First-principles data

At the r²SCAN+rVV10//rev-vdW-DF2 level, the reaction Ru(tmm)(CO)3* → Ru(CO)3* + tmm* on Al-terminated RuAl(100) precovered with 5.0 C2H5 per nm² (1.61 nm² cell, tmm: trimethylenemethane) (remark: the same calculation in rev-vdW-DF2 missed its lab check on clean surfaces' barriers; DFT didn't follow the whole path) shows an energy barrier for the surface reaction from the adsorbed initial state of 1.68 eV and an energy of the activated complex relative to the reactant in the gas phase of 1.26 eV.
At the r²SCAN+rVV10//rev-vdW-DF2 level, the reaction IrCp(CO)2* → Ir(cyclo[CCHCHCHCH])(CO)2* + H* on Ir(111) precovered with 5.0 O per nm² (surface cell area 1.61 nm²) (remark: the same calculation in rev-vdW-DF2 missed its lab check on clean surfaces' barriers; an adsorbate's ring lies on the surface, and has nearly left its metal) shows an energy barrier for the surface reaction from the adsorbed initial state of 0.53 eV.
According to RPBE on r²SCAN geometries, Ag diffusing by the vacancy mechanism in RhSi (#62) (Si-site species + V_Si pair, cell setting with b < a < c) (remark: not checked against measurements) has a vacancy–solute binding energy, positive for attraction of 0.49 eV.
According to r2SCAN meta-GGA, a dangling bond on an O atom bonded to one Si, near the interface between SiO2 and Si(001), model 3 (5.3 Å into the amorphous SiO2 from interface 1, total charge 0, reaction: O-H + H′2 → O-H′ + HH′) (remark: one path at one site in one model; the products have a lower arrangement; only H's modes are counted; the same calculation in HSE06 missed its lab check) has a vibrational zero-point term in the forward activation barrier for ¹H of -0.061 eV, a change in forward barrier height due to zero-point energy, deuterated of -0.043 eV, a ZPE correction to the reverse activation energy (H) of -0.033 eV, a zero-point shift of the backward barrier, ²H of -0.023 eV, a zero-point energy correction to the reaction energy, with hydrogen of -0.028 eV and a zero-point energy correction to the reaction energy, with deuterium of -0.020 eV.
According to r²SCAN+rVV10, Sc- and V-codoped o-HfO2 (Pca2₁), Sc at 9.38% and V at 9.38% of the cation sublattice (no applied stress, one SQS realization with cell contents Hf26Sc3V3O64) has a mean Born dynamical charge of Sc of 4.07 e, a mean Born dynamical charge of Hf of 5.27 e, a mean Born dynamical charge of V of 5.61 e and a mean Born dynamical charge of O of -2.60 e.
At the ωB97M-V/SMD//B3LYP-D4 level, the first transition state for W–O bond cleavage in WO2(OH)-OWO2OH (WO3 cluster model) by HF in water (no further explicit waters, etchant at 1 mol/L, a path on which the metal first binds the new group; at this point: W-F forms and H transfer) shows a WBI of the W–O bond to the leaving group of 0.62, a central W atomic charge (IAO) of 2.12 e, an IAO atomic charge on the departing O atom of -0.78 e and a WBI(W–F, forming) of 0.21.
According to PBEsol ΔSCF on r²SCAN geometries, Ge on Si's site next to a vacancy of N in beta-Si3N4 (P63/m) (charge +3, on the N site with 3 Si at 1.73 Å, atom: Si with 3 N at 1.66 Å, 2.4 Å from the defect) (remark: such values missed their lab check; the frozen core may make Si's shifts 10 to 20% too large) has a Si 2p core-level shift (CLS) referenced to the ideal bulk crystal of 2.03 eV.
At the CCSD(T)//ωB97X-D3(BJ) level, the gas-phase dissociative ionization e⁻ + SnCl3(OMe) → SnCl2(OMe) + Cl⁺ + 2 e⁻ (remark: not checked against measurements) shows a thermochemical onset at 0 K of 16.54 eV.
At the r2SCAN meta-GGA level, Zn_{i} diffusion in Zr (#194) (remark: this method missed its lab check; a lower path may be missing) shows a maximum saddle-point energy along the path, referenced to the guest atom on a substitutional site of 2.07 eV.
According to HSE06 hybrid DFT, Zn on Al's site next to Zn on Al's site in wurtzite AlN (P63mc) (charge +1, spin 3/2, about Cs symmetry, nucleus: Al with 4 N at 1.88 to 1.89 Å, 3.73 Å from the atom with the most spin, mean of 2 alike) (remark: rough, as it's sensitive to the k-mesh; the isotropic part lacks core polarization) has an a_iso(²⁷Al) of -6.55 MHz and a ²⁷Al anisotropic hyperfine constant b (A∥ = a + 2b) of 0.64 MHz.
At the r²SCAN ΔSCF on r²SCAN+rVV10 geometries level, an N atom (bonded to N, and to 3 Al of the surface) of intact adsorbed N2O on pristine aluminum (111) substrate (θ = 0.91 nm⁻²) (remark: not checked against measurements; at best metastable, as a reacted form is lower) shows a N 1s XPS BE shift (ref. N bonded to N in N2O gas, adsorbate-free surface WF added) of -6.50 eV, a N 1s BE shift due to initial-state effects (reference: N attached to one N in an isolated N2O molecule, after addition of the work function of the surface without adsorbate) of -1.51 eV and a final-state contribution ΔE_final to the N 1s BE shift from N bonded to a neighboring N in gaseous N2O (vacuum-referenced by adding the adsorbate-free surface's work function) of -4.99 eV.
According to HSE06 hybrid DFT, the complex formed by Mg on the Si site and S on the O site in quartz (SiO2) (#154) (energetically preferred configuration in each charge state) (remark: the supercell may bias an open shell's anisotropy; not checked against measurements) has a formation energy shift per percent of tensile biaxial (001) strain, q = -1, at E_F = E_V of -123 meV/%, a strain derivative of the defect formation energy for uniaxial stress along [100] (tensile strain positive), charge state -1, E_F at the VBM, minimum over defect orientations of -98 meV/% and an upper limit over orientations of the formation energy vs. tensile strain slope, uniaxial stress along [100], charge -1, Fermi energy at the valence band edge of 3 meV/%.